DFT results

crystal & symmetry & case & method & remark & result \\
\hline
SbP$_5$O$_{14}$ & Pnma & Sb-site Mg & r2SCAN with HSE06 band edges & further charges may be stable & acceptor ionization energy (0/1-) 1.76 eV; (0/1-) thermodynamic transition level below the conduction band edge 4.56 eV \\
AgCuGa$_2$Se$_4$ & I-4 & (1 0 2) face, terminated by Se over AgCuGa$_2$Se$_2$, from the bulk band edges & HSE06 hybrid DFT & - & E$_{vac}$ − E$_{CBM}$ 4.47 eV \\
rock-salt PbTe & Fm-3m & N on Te's site, in the growth that favours it most & r2SCAN+rVV10 with HSE06 band edges & - & ΔH$_f$ (E$_F$ = E$_{VBM}$ + E$_g$/2) 2.93 eV \\
SrMgGa$_3$ & I-4m2 & (1 0 1) face, terminated by a half-occupied layer of Sr over Mg and, on the other side, terminated by a half-occupied layer of Sr over Ga & r2SCAN meta-GGA & - & avg. surface energy γ$_s$ 0.94 J/m²; average tensile surface stress (τ$_{11}$ + τ$_{22}$)/2 1.0 N/m \\
Ba$_3$Ti$_2$O$_7$ & Fmm2 & Ti-site Al & r2SCAN with HSE06 band edges & - & FWHM at 300 K of the luminescence from electron capture by a centre of charge 0 0.65 eV \\
Nb$_5$B$_6$ & Cmmm & neutral B vacancy, Wyckoff position 4j (0, 0.46, 0.5), B-rich limit & r2SCAN meta-GGA & - & unrelaxed formation energy E$_f$ 1.60 eV; change in net magnetisation 0.0 Bohr magnetons \\
yttrium aluminum monoclinic (Y$_4$Al$_2$O$_9$) & P2$_1$/c & Y self-interstitial & HSE06 hybrid DFT & further charges may be stable & (3+/2+) thermodynamic transition level above the valence band edge 4.79 eV; (3+/2+) thermodynamic transition level below the conduction band edge 1.24 eV; (2+/1+) thermodynamic transition level above the valence band edge 4.93 eV; (2+/1+) thermodynamic transition level below the conduction band edge 1.10 eV; (1+/0) thermodynamic transition level above the valence band edge 5.21 eV; donor ionization energy (1+/0) 0.83 eV \\
In$_4$As$_3$P & Pmm2 & - & r2SCAN+rVV10 & - & ΔE$_{hull}$ 2 meV per atom; E$_{coh}$ 3.27 eV atom⁻¹; ρ 5.41 g cm⁻³ \\
Mn$_3$B & Cmcm & (0 2 1) face, terminated by Mn over MnB & r2SCAN meta-GGA & - & outward relaxation of surface Mn atoms relative to the slab center -0.04 angstrom \\
La$_3$Au$_3$Bi$_4$ & I-43d & self-trapped hole polaron & r2SCAN+rVV10 & no self-trapped carrier was found & energy gain of the trapped state over the delocalized state 0.00 eV \\
Cu$_2$ZnSn$_{0.375}$Ge$_{0.625}$S$_4$ & Pmn2$_1$ & randomly mixed alloy & HSE06 hybrid DFT & - & bandgap calculated with spin–orbit coupling (SOC) 1.54 eV; calculated E$_g$ bowing factor 0.11 eV \\
ilmenite-type zinc metatitanate & R-3 & V$_{\mathrm{O}}$ migration, ion charge: -2, path: the easiest that leads in all three directions & r2SCAN on a learned potential's paths & - & migration energy for three-dimensional diffusion 1.33 eV \\
Cd7ZnTe8 & F-43m & N on Te's site, site 16e at 0.87 0.87 0.87, in the growth that favours it most & r2SCAN+rVV10 with HSE06 band edges & - & formation energy at the VBM for charge state +1 4.05 eV; formation energy at the VBM for charge state 0 3.37 eV; formation energy at the VBM for charge state -1 3.45 eV \\
Ti$_2$Ge$_3$Si & Pmma & (0 1 0) face, terminated by a half-occupied layer of TiGeSi over TiGe$_2$ & r2SCAN meta-GGA & - & outward relaxation of surface Ti atoms relative to the slab center -0.32 angstrom; outward relaxation of surface Ge atoms relative to the slab center -0.05 angstrom; outward relaxation of surface Si atoms relative to the slab center -0.11 angstrom \\
K3LiSi4 & Pnma & (010) surface, ending in half a plane of Li over K, from the bulk band edges & HSE06 hybrid DFT & - & E$_{vac}$ − E$_{CBM}$ 0.95 eV \\
zinc-blende SiGe & F-43m & complex formed by Si-site C and Si-site P, alloy in an ordered configuration & r2SCAN meta-GGA & C_Si–P_Si(+1) can rearrange into a lower defect; C_Si–P_Si(0) can rearrange into a lower defect; at or just beyond a band edge in HSE06 & (1+/0) thermodynamic transition level above the valence band edge 0.74 eV \\
LiGaO2 & Pna21 & (110) surface, ending in LiO over Li, from the bulk band edges & r2SCAN meta-GGA & - & E$_{vac}$ − E$_{CBM}$ 3.24 eV \\
palmierite (lead potassium sulfate) & - & O-site Cl, Wyckoff 6c, x = 0, y = 0, z = 0.33, in the chemical potential limit that most favors the defect & r2SCAN with HSE06 band edges & further charges may be stable & formation energy at the VBM for charge state +1 -0.83 eV; formation energy at the VBM for charge state -1 5.08 eV \\
titanium mononitride (TiN) & - & (1 1 0) face, terminated by a half-occupied layer of TiN over TiN & r2SCAN meta-GGA & - & direction-averaged surface stress (tensile positive) 2.3 N/m \\
double perovskite NaCa$_2$IO$_6$ & - & Na on the Ca site & r2SCAN with HSE06 band edges & further charges may be stable & FWHM at 300 K of the luminescence from electron capture by a centre of charge 0 0.71 eV \\
SrHf(AsO$_4$)$_2$ & C2/m & (0 0 1) face, terminated by a half-occupied layer of Sr over O & r2SCAN meta-GGA & - & surface energy γ 0.68 J/m² \\
Fe$_6$Ga$_5$ & C2/m & (1 1 -1) face, terminated by a half-occupied layer of Fe over Ga & r2SCAN meta-GGA & - & outward relaxation of surface Fe atoms relative to the slab center -0.06 angstrom \\
Y3CuSiS7 & P63 & Al on Si's site, in the growth that favours it most & r2SCAN with HSE06 band edges & further charges may be stable & ΔH$_f$ (E$_F$ = E$_{VBM}$ + E$_g$/2) -0.08 eV \\
NH4Sn(SO4)F & P21/c & (010) surface, ending in SnO over SO, from the bulk band edges & HSE06 hybrid DFT & - & E$_{vac}$ − E$_{CBM}$ 1.73 eV \\
yttrium orthoscandate (YScO$_3$) & P6$_3$cm & Y vacancy, Wyckoff position 4b at (1/3, 2/3, 0.04) & r2SCAN with HSE06 band edges & - & unpaired-electron count n$_{unp}$ at a net charge of +3 0.00; unpaired-electron count n$_{unp}$ at a net charge of +2 1; unpaired-electron count n$_{unp}$ at a net charge of +1 0.00; unpaired-electron count n$_{unp}$ at a net charge of -2 1; unpaired-electron count n$_{unp}$ at a net charge of -3 0.00 \\
CuCdAlTe$_3$ & Cm & Al on the Cu site & r2SCAN+rVV10 with HSE06 band edges & - & (2+/0) thermodynamic transition level above the valence band edge 1.10 eV; (2+/0) thermodynamic transition level below the conduction band edge 0.41 eV \\
C15 ScIr2 & Fd-3m & (110) surface, ending in half a plane of Ir over ScIr & r2SCAN meta-GGA & - & outward relaxation of surface Ir atoms relative to the slab center -0.22 angstrom \\
Zn$_2$Si$_2$AsP$_3$ & C2 & As vacancy & r2SCAN with HSE06 band edges & - & (1+/0) thermodynamic transition level above the valence band edge 0.72 eV; donor ionization energy (1+/0) 1.18 eV; acceptor ionization energy (0/1-) 1.27 eV; (0/1-) thermodynamic transition level below the conduction band edge 0.63 eV \\
scheelite-type potassium tetraoxotechnetate(VII) & I4$_1$/a & (1 0 1) face, terminated by O over O, Tc and O & r2SCAN meta-GGA & - & surface energy γ 0.28 J/m² \\
θ-aluminium oxide & - & interstitial Ge diffusion, q=+4 & HSE06 hybrid DFT & In r2SCAN a form with the displaced host atom further from the guest, or the host further rearranged, lies up to 0.2 eV below the lowest compact form & migration barrier along [0 1 0] 1.59 eV \\
Zr$_3$Ta$_2$C$_5$ & R-3m & neutral Zr vacancy, under Zr-rich growth conditions, 3a site at x = 0, y = 0, z = 0 & r2SCAN meta-GGA & - & formation energy E$_f$ 6.11 eV \\
Ca$_4$AsNTe & Cmcm & neutral Te vacancy, Te-rich regime & r2SCAN+rVV10 & - & formation energy E$_f$ 4.64 eV \\